formula  system  theory  remark  result
bare silicon (100) surface with p(2×2) buckled dimers  reaction SiH(NMe2)3 → SiH(NMe2)2* + NMe2* (dissociative adsorption), periodic cell with a 1.18 nm² cross section  RPBE//r2SCAN+rVV10  r2SCAN+rVV10 missed its lab check on barriers; other bonds change too  reverse barrier 1.55 eV
otherwise H-covered Ge(001)-2×1  reaction SiH2CH3* + H* → SiH2* + CH4(g) (elimination from an adsorbed fragment; the group's CH3 leaves with the other site's H) at the two atoms of one dimer (Ge-SiH2CH3 and Ge-H), 2.56 nm² cell  r2SCAN+rVV10  not checked against measurements; the path's product lies well above the lowest  reverse barrier (from the adsorbed products) 0.99 eV
Si2=N• dangling bond near the Si3N4/polar Al0.25Ga0.75N interfaces  2.4 Å into the amorphous Si3N4 from interface 2, the N face, (000-1), of Al0.25Ga0.75N against Si3N4, total charge 0, reaction: N-H + H′2 → N-H′ + HH′  HISS  one path at one site in one model; an end point may not be fully relaxed; more than one step, with one saddle converged; the path dips below its end; not checked against measurements  reverse barrier 1.24 eV
hydroxylated rutile SnO2(110) with 4.7 on-top OH and 4.7 bridging OH per square nanometre  reaction O-H* + Sn(iPr)(NMe2)3 → O-Sn(iPr)(NMe2)2* + HNMe2 (first ligand exchange), 1.29 nm² slab cell  HSE06-D3(BJ)//r2SCAN+rVV10  r2SCAN+rVV10 missed its lab check on barriers; a barrierless path may exist; a lower path may exist; other bonds change too; sensitive to the slab's thickness  reverse barrier (from the adsorbed products) 0.57 eV; overall barrier (largest rise from any state to a later one, desorption included) 0.50 eV
regular O atom near the interface of SiO2 on Si0.75Ge0.25(001) strained to Si  0.5 Å into the amorphous SiO2 from interface 1, total charge +1, reaction: H in a bond of the channel → H on the interface's O  HSE06  one path at one site in one model; not checked against measurements  reverse barrier 1.36 eV
InF3(01-12)  ligand transfer F* + Ga(NMe2)3 → NMe2* + GaF(NMe2)2, which hands NMe2 to a top In atom (originally bonded to 6 F), 1.17 nm² cell  r2SCAN+rVV10  this method missed its lab check on barriers; a higher saddle may lie on the way; a lower path may exist; its electronic state is in doubt; the saddle may be that of another motion  reverse barrier (from an intermediate) 1.09 eV
regular Si-O bond near the interface of SiO2 on the polar faces of Al0.25Ga0.75N  1.4 Å into the amorphous SiO2 from interface 2, the N face, (000-1), of Al0.25Ga0.75N against SiO2, total charge 0, reaction: Si-O + H2 → Si-H + H-O  HSE06  one path at one site in one model; the bonds that change differ from those named; the products have a lower arrangement; not checked against measurements  reverse barrier 1.25 eV
α-cristobalite SiO2(101) slab terminated by 4.9 single Si–OH groups per nm² of surface  etch step (*NH)2(*O)SiF + HF(g) + HF(g) → (*NH)2SiF2 + *OH + HF(g) (HF breaking the Si-O back bond, with a second HF as the proton's relay; NH in place of two of the site's O neighbours), periodic slab with a lateral area of 1.63 nm²  rev-vdW-DF2//r2SCAN+rVV10  r2SCAN+rVV10 missed its lab check on barriers; a higher saddle may lie on the way; the saddle covers only a later part of the step; the saddle covers only part of the step  reverse barrier (from the adsorbed products) 1.04 eV
β-Si3N4(0001) with surface group densities of 6.0 nm⁻² for NH2 and 6.0 nm⁻² for NH  etch step (*N)SiF3 + COF2(g) → *N(COF) + SiF4(g) (COF2 breaking the last Si-N back bond; once the site has reacted with 2 HF; the site also has a dative bond), periodic slab with a lateral area of 1.50 nm²  r2SCAN+rVV10  this method missed its lab check on barriers; a higher saddle may lie on the way; a lower path may exist; other bonds change too; the by-product is still bonded; the reference surface relaxed to a lower form; the saddle covers only a later part of the step; the saddle covers only part of the step  reverse barrier (from the adsorbed products) 3.12 eV
H-covered Si0.5Ge0.5(100) surface (2×1, 1 H on each dimer atom)  etch step (*Si)Ge(OH)3 + H2O(g) + H2O(g) → *SiH + Ge(OH)4(g) + H2O(g) (H2O breaking the last Ge-Si back bond, with a second H2O as the proton's relay; once the site has reacted with 2 H2O), Ge site with initial Ge-O bond lengths of 1.78, 1.79 and 1.80 Å and Ge-Si of 2.39 Å, cleavage of the 2.39 Å bond, 1.22 nm² surface cell  HSE06-D3(BJ)//r2SCAN+rVV10 with a ωB97M-V cluster correction  r2SCAN+rVV10 missed its lab check on barriers; a lower path may exist; may include the relief of strain in an etched pit; one random arrangement of the alloy  reverse barrier (from the adsorbed products) 1.88 eV
Si dangling bond back-bonded to two C and one O near the SiO2/3C-SiC(001) interface  0.7 Å into the 3C-SiC from interface 1, total charge 0, reaction: Si• + H2 → Si-H + H  r2SCAN+rVV10  one path at one site in one model; the end is hardly a minimum; the same calculation in HSE06 missed its lab check  reverse barrier 0.02 eV; reaction energy (final less initial state) 0.67 eV
missing O atom near the interface of amorphous Al2O3 with amorphous SiO2  6.1 Å into the amorphous SiO2 from interface 1, total charge 0, reaction: among the atoms of Si-Si + HF, a step that breaks F-H and forms Si-H and Si-F  r2SCAN+rVV10  one path at one site in one model; a more direct path may be much lower; may include a change elsewhere in the stack; not checked against measurements  reverse barrier 4.22 eV
Ge dangling bond backed by two Si and one Ge near the interface of SiO2 on relaxed Si0.25Ge0.75(001)  1.4 Å into the Si0.25Ge0.75 from interface 1, total charge 0, reaction: Ge• + NH3 → Ge-NH2 + H  HISS  one path at one site in one model; the bonds that change differ from those named; the released atom ends up bonded, not free; an end point may not be fully relaxed; the products have a lower arrangement; not checked against measurements  reverse barrier 1.07 eV
V_O near the interfaces of SiO2 on polar-terminated GaN  1.1 Å into the amorphous SiO2 from interface 2, the N face, (000-1), of GaN against SiO2, total charge 0, reaction: Si-Si + H2O → Si-OH + H-Si  r2SCAN+rVV10  one path at one site in one model; an end point may not be fully relaxed; the path dips below its end; not checked against measurements  reverse barrier 1.56 eV; reaction energy (final less initial state) 0.42 eV
hydroxylated bixbyite In2O3(111), OH_br density = 3.4 nm⁻² (br = bridging)  reaction O-H* + O-Sn(NMe2)3* → (O)2Sn(NMe2)2* + HNMe2 (later ligand exchange; following O-H* + Sn(NMe2)4 → O-Sn(NMe2)3* + HNMe2; the grafted Sn is bonded to one O of the surface), 1.78 nm² slab cell  r2SCAN+rVV10  this method missed its lab check on barriers; a higher saddle may lie on the way; the saddle covers only a later part of the step; the saddle covers only part of the step  reverse barrier (from the adsorbed products) 0.01 eV
amorphous InGaZnO4 with 6.9 OH per nm²  etch step *Zn + *OH + HF(g) + NH3(g) → *Zn-F + H2O(g) + NH3(g) (HF turning OH into H2O, with NH3 as the proton's relay, with its F going to Zn), 1.16 nm² cell  r2SCAN+rVV10  not checked against measurements; a higher saddle may lie on the way; one patch of a glass that a learned potential made; the product is barely a minimum; the saddle covers only a later part of the step; the saddle covers only part of the step; the surface is metastable, as it has a lower form  reverse barrier (from the adsorbed products) 0.00 eV